Simulation summary

* amorphous-phase InGaZnO4, Ga atom (bonded to 4 O; 2.93 Å from the defect) at interstitial H (charge +1; as a hydroxyl; nearest metals Ga at 2.4 Å, Zn at 2.5 Å, Zn at 2.7 Å, Zn at 2.8 Å and Ga at 2.9 Å): r2SCAN meta-GGA (remark: not checked against measurements; a learned potential made the glass; includes a lasting rearrangement of the glass; without the cell's charged background, about 0.2 eV higher per unit of positive charge; with the core hole its sign may differ) Ga 1s binding energy shift in the initial-state approximation, relative to the Ga mean in the pristine film -0.33 eV, initial-state chemical shift of the Ga 1s XPS binding energy from the same atom's defect-free value -0.07 eV